Q: What does HSE06 give for monoclinic AlNb₂W₅ (Pm)?
A: The DOS near EF (about ±0.4 eV) is 0.484 states/eV per atom.

Task: estimate the PBEsol result for the neutral rhodium vacancy (5-fold site) in tetragonal LaRh₂P₂ (P4/nmm) (40-site supercell, all Δμ = 0 relative to the elemental phases) (remark: doubtful: it relaxed to a cell whose proportions differ from the given one's by over 8%).
Answer: energy of formation 2.3 eV

Q: What does BEEF-vdW give for orthorhombic HfIrGe (100) (Pnma) (6.5 Å thick layer) (remark: doubtful: it includes the strain energy of another functional's geometry)?
A: The E_surf is 2.0 J/m².

Q: What does r²SCAN give for a sulfur-on-phosphorus substitution (site 2 of 2) in rhombohedral Al₇P₄As₃ (R3) (substituted fraction x = 1/12)?
A: The substitutional energy is 0.4 eV.

Task: estimate the HSE06 result for a silver-on-palladium substitution (4-fold site) in tetragonal LaPd₂Al₂ (P4/nmm) (substituted fraction x = 1/16) (remark: doubtful: it includes the strain energy of another functional's geometry).
Answer: substitutional energy 1.6 eV

Q: What does HSE06+D3(BJ) give for a freestanding sheet of 1T-palladium diselenide (P3̄m1) (layer number N = 1)?
A: The electron affinity (EA) is 4.7 eV.
Measurements on PdSe2 (Pbca) find an electron affinity of 4.35 eV (nanostructure, 10.5 nm thick nanosheet).

Q: What does PET-OMat-S (machine-learned potential) give for rhombohedral LaB₂C (R3̄m)?
A: The bulk elastic modulus is 143 GPa.

Q: What does r²SCAN give for a hafnium-on-copper substitution in orthorhombic La₂CuO₄ (lanthanum copper oxide) (Cmce) (substituted fraction x = 1/4)?
A: The lattice parameter along the a axis is 5.614 angstrom, the b lattice parameter is 12.90 angstrom, the length of lattice vector c is 5.754 angstrom, the mean distance between the dopant and its 4 nearest neighbours is 2.045 angstrom and the relative change in volume per atom is 9.184 %.

Task: estimate the vdW-DF2 result for the neutral iron vacancy in hexagonal Ta₂VFe₃ (P6₃/mmc) (36 atoms/cell).
Answer: DOS near EF (about ±0.4 eV) 1.381 states/eV per atom, spin polarization ratio near the Fermi energy -6.76 %, total spin magnetic moment of the cell 14.17 Bohr magnetons and largest local spin magnetic moment μ_spin 1.300 Bohr magnetons

Task: estimate the optPBE-vdW result for tetragonal TaPd₅Al₄ (110) (P4/mmm) (6.3 Å thick layer).
Answer: theoretical electronic band gap 0.0 eV

Task: estimate the r²SCAN result for an iodine-on-chlorine substitution (2-fold site) in tetragonal cesium strontium chloride (substituted fraction x = 1/18).
Answer: substitutional energy 1.1 eV

Q: What does PBEsol give for a sodium-on-calcium substitution (16-fold site) in monoclinic Ca₃PdZn₈ (C2/m) (substituted fraction x = 1/9)?
A: The DOS near EF (about ±0.4 eV) is 0.409 states/eV per atom.

Task: estimate the HSE06 result for orthorhombic TiGeO₄ (Cmmm).
Answer: volume per atom 10 A^3/atom

Q: What does HSE06 give for an arsenic-on-platinum substitution in A15 Mo₃Pt (Pm3̄n) (with 6.25% arsenic)?
A: The DOS near EF (about ±0.4 eV) is 0.748 states/eV per atom.

Q: What does PET-OMAD-S (machine-learned potential) give for hexagonal MgLaAg₂ (101̄0) (P6₃/mmc) (12.5 Å thick layer)?
A: The E_surf is 1.0 J/m².

Task: estimate the HSE06+D3(BJ) result for trigonal Sn₄S₅Te₃ (P3m1).
Answer: DOS near EF (about ±0.4 eV) 0.190 states/eV per atom

Q: What does optB88-vdW give for a hafnium-on-niobium substitution in monoclinic NbVSb₄ (Cm) (substituted fraction x = 1/6)?
A: The DOS near EF (about ±0.4 eV) is 0.400 states/eV per atom.

Q: What does PBEsol give for PdPtCu2 (P4/mmm)?
A: The volume per atom is 13 A^3/atom.

Task: estimate the GFN1-xTB (tight binding) result for a carbon-on-sulfur substitution in 1T-niobium disulphide (with 5.56% carbon) (remark: doubtful: it relaxed to a cell whose proportions differ from the given one's by over 8%).
Answer: DOS near EF (about ±0.4 eV) 0.860 states/eV per atom

Task: estimate the HISS result for a freestanding sheet of monoclinic HfZrS₂Te₂ (Cm) (2L).
Answer: ionization potential 5.5 eV

Task: estimate the PBEsol result for a gold-on-platinum substitution in cubic V₆PtIn (Pm3̄) (substituted fraction x = 1/4).
Answer: DOS near EF (about ±0.4 eV) 1.274 states/eV per atom

Task: estimate the HSE06 result for the (010) surface of PuNiC2 (Amm2) (6.8 Å film).
Answer: theoretical electronic band gap 0.0 eV

Q: What does r2SCAN+D3(BJ) give for VSnS4 (C2/m) (remark: doubtful: it includes the strain energy of another functional's geometry)?
A: The E_form is -0.7 eV/atom.

Q: What does r²SCAN give for Cl substituting for S (site 2 of 3) in Ag2HgSnS4 (Pmn21) (1 in 16)?
A: The lattice parameter along the a axis is 8.153 angstrom, the b lattice parameter is 7.270 angstrom, the length of lattice vector c is 6.848 angstrom, the mean distance between the dopant and its 4 nearest neighbours is 2.974 angstrom and the relative change in volume per atom is 2.528 %.

Q: What does HSE06 give for C substituting for N (next to 3 Mg and 3 Ta) in Mg4Ta3MnN8 (R-3m) (1 in 16) (remark: doubtful: it includes the strain energy of another functional's geometry)?
A: The substitutional energy is 1.8 eV.

Task: estimate the PBEsol result for monoclinic SrMgC₄ (C2/m) (remark: doubtful: the cell and its end members may not have kept one structure).
Answer: excess enthalpy over a mechanical mixture of C2/m MgC₂ and C2/m SrC₂ -1.330 meV atom⁻¹

Task: estimate the HSE06 result for the (100) surface of Cs2MoOBr5 (I4mm) (7.5 Å film).
Answer: magnetic moment per atom 0.1 μ_B/atom

Task: estimate the PBEsol result for a sulfur-on-oxygen substitution (next to 4 Ca) in tetragonal Ca₂Ru₂O₇ (I4₁/amd) (substituted fraction x = 1/28).
Answer: substitutional energy 3.6 eV

Q: What does PBEsol give for rhombohedral Hf₄Zr₂TiN₇ (R3m)?
A: The DOS near EF (about ±0.4 eV) is 0.330 states/eV per atom.

Q: What does r²SCAN give for rhombohedral Y₄CuZn₂Ga (112̄0) (R3̄m) (7.4 Å thick layer)?
A: The DOS near EF (about ±0.2 eV) is 0.810 states/eV per atom.

Q: What does PBEsol give for the (001) surface of monoclinic RbPO₃ (rubidium polyphosphate) (P2₁/c) (12.0 Å thick layer)?
A: The electron affinity (EA) is 1.2 eV.

Task: estimate the rev-vdW-DF2 result for monoclinic Y₄O₂IBr₃ (Cm).
Answer: DOS near EF (about ±0.4 eV) 0.520 states/eV per atom and excess enthalpy over a mechanical mixture of C2/m Y₂OBr₂ and C2/m Y₂OI₂ 2.974 meV atom⁻¹